DFT results

Formula, System, Method, Remark, "Adsorption energy for molecular (undissociated) adsorption, negative if favourable [eV]"
methylated amorphous SiO2 with 2.8 Si-CH3/nm² and 1.4 OH/nm² (model of SiOCH), "tricarbonyl(trimethylenemethane)ruthenium adsorbed on a full inhibitor layer of (dimethylamino)trimethylsilane (bound by SiMe3(NMe2) + H* → SiC3H9* + C2H7N; 0.7 per nm²), surface cell area 1.45 nm²", ωB97M-V//r²SCAN+rVV10, not checked against measurements; one patch of a glass that a learned potential made; the slab may have a lower form, -0.58
bare (0001) face of ruthenium, "(1-ethyl-1,4-cyclohexadiene)(ethylbenzene)ruthenium adsorbed, surface cell area 1.01 nm²", RPBE//r²SCAN+rVV10, not checked against measurements; crowded by its periodic images; the adsorbed molecule has a nearly broken bond, 0.35
bare (110) face of tungsten, "methoxo(methyl)bis(methylcyclopentadienyl)hafnium adsorbed on a full inhibitor layer of butanal (bound by butanal → C4H7O* + ½ H2; 4.0 per nm²), less one molecule per cell,, surface cell area 1.48 nm²", optB88-vdW//r²SCAN+rVV10, not checked against measurements, -1.31
a-Si3N4 with an areal density of 4.3 per nm² for NH2 and 4.3 per nm² for NH, "(cyclopentadienyl)tris(dimethylamido)hafnium adsorbed on a full inhibitor layer of acetic acid (bound by AcOH + NH2* → C2H3O2* + NH3; 4.3 per nm²), surface cell area 1.16 nm²", r²SCAN+rVV10, not checked against measurements; one patch of a glass that a learned potential made; the slab has a lower form, -0.88
amorphous Al2O3 with 7.2 OH per nm², "Mo(CO)6 adsorbed on a full inhibitor layer of (dimethylamino)trimethylsilane (bound by SiMe3(NMe2) + H* → SiC3H9* + C2H7N; 2.7 per nm²), less one molecule per cell,, 1.11 nm² cell", optB88-vdW//r²SCAN+rVV10, not checked against measurements; one patch of a glass that a learned potential made; the slab has a lower form, -0.86
a-HfO2 (6.7 OH/nm²), "(cyclopentadienyl)tris(dimethylamido)hafnium adsorbed on a full inhibitor layer of CF3COOH (bound by CF3COOH + OH* → C2O2F3* + H2O; 4.2 per nm²), surface cell area 1.19 nm²", r²SCAN+rVV10, not checked against measurements; one patch of a glass that a learned potential made, -0.76
"TiN (100), bare", "MoCl5 adsorbed on a full inhibitor layer of pivalic acid (bound by tBuCOOH → C5H9O2* + ½ H2; 3.9 per nm²), surface cell area 1.78 nm²", r²SCAN+rVV10, "not checked against measurements; the adsorbed precursor is ionized, so this holds only at about one per cell; the reference layer relaxed to a lower form", -1.63
bare Mo(110), "trimethylindium adsorbed on a full inhibitor layer of butanethiol (bound by BuSH → C4H9S* + ½ H2; 5.9 per nm²), 1.54 nm² cell", optB88-vdW//r²SCAN+rVV10, not checked against measurements, -0.55